r2SCAN+rVV10 gives the reaction [C5H14NSi]* + Hf(NMe2)4 → NMe2* + [C5H14NSi]Hf(NMe2)3* (Hf(NMe2)4 = tetrakis(dimethylamido)hafnium) at a full inhibitor layer of (dimethylamino)trimethylsilane (bound by SiMe3(NMe2) → SiC5H14N* + ½ H2; 2.0 per nm²) on clean (110) surface of tungsten (1.48 nm² cell) a Bader charge of the reacting W atom at the transition state of 0.31 e and a Bader charge of the reacting Hf atom at the transition state of 2.40 e.